Calculated properties

According to DFT-PBEsol, tetragonal Na₂HCl (P4/mmm) (remark: without LO-TO splitting) has a highest Γ-point phonon frequency of 518 cm⁻¹. At the PET-MAD-S 1.6 (machine-learned potential) level, tetragonal YTaGa (P4/nmm) shows an elastic modulus C11 of 98.11 GPa, an elastic modulus C12 of 109.1 GPa, an elastic modulus C13 of 30.98 GPa, an elastic modulus C33 of 81.69 GPa and an elastic modulus C44 of 38.06 GPa. According to DFT-r2SCAN, monoclinic NaH₃NBr (P2₁) has an orientationally averaged effective hole mass (harmonic average) of 3.527 m_e. At the PBEsol+D3(BJ) level, orthorhombic Cu₃AsS₂Se₂ (Fmm2) shows a density of states within about 0.2 eV of the Fermi energy of 0.227 states/eV per atom. At the DFT-PBEsol level, orthorhombic Mn₂Fe₄CoNi₅ (Pmm2) shows a density of states within about 0.4 eV of the Fermi energy of 1.150 states/eV per atom, a DOS spin polarization near E_F of 10.94 % and a largest local spin magnetic moment μ_spin of 2.533 Bohr magnetons. At the DFT-r2SCAN level, cubic Rb₂LiNF₆ (Fm3̄m) shows a ΔE_f of -1.7 eV per atom. At the DD-RSH-CAM level, rhombohedral Li₆UO₆ (R3̄m) (+3% uniaxial strain along [1-100], other dimensions held) shows a theoretical smallest valence-to-conduction band gap at the same k-point of 6.537 eV. According to DD-PBE0, triclinic C₂₀H₂₈O₄ (P1̄) has a theoretical smallest valence-to-conduction band gap at the same k-point of 5.785 eV.